Computed values

Within vdW-DF2, AlCl3/Ir(111), clean surface (associative (non-dissociative) adsorption at 0.98 nm⁻²) is found to have a minimum Al-Ir distance between adsorbate Al and surface Ir of 2.50 angstrom. AlH$_{2}$(N(CH$_{3}$)$_{3}$)* on mixed Al/Ir-terminated IrAl(110) was studied in rev-vdW-DF2 (remark: a bond is so stretched that an adsorbate may be little more than its pieces; some starts fell apart, so it may be short-lived), where its nearest surface Ir distance from adsorbate Al equals 2.45 angstrom, its shortest aluminum-aluminum bond from adsorbate to surface equals 2.88 angstrom, its nearest surface Ir distance from adsorbate H equals 1.65 angstrom, its r(Al–N) within the adsorbate equals 2.08 angstrom, its maximum C-N bond length within the adsorbate equals 1.49 angstrom and its r(Al–H) within the adsorbate equals 1.61 angstrom.